Computed values

## Sc8P3NSe3 (R-3m)
DFT (r2SCAN) results
mean Bader charge on scandium atoms: 1.60 e
mean Bader charge on phosphorus atoms: -2.05 e
mean Bader charge on nitrogen atoms: -2.06 e
mean Bader charge on selenium atoms: -1.54 e

## cubic LaNi₄Zn (F-43m)
DFT (r2SCAN) results
mean Bader charge on lanthanum atoms: 1.27 e
mean Bader charge on nickel atoms: -0.35 e
mean Bader charge on zinc atoms: 0.12 e

## trigonal Y₂Pt₁₂Si₇ (P-3)
DFT (r2SCAN) results
mean Bader charge on yttrium atoms: 1.85 e
mean Bader charge on platinum atoms: -1.06 e
mean Bader charge on silicon atoms: 1.29 e

## Mn2ScO6 (P-31m)
r2SCAN+U results
mean Bader charge on manganese atoms: 2.04 e
mean Bader charge on scandium atoms: 2.19 e
mean Bader charge on oxygen atoms: -1.05 e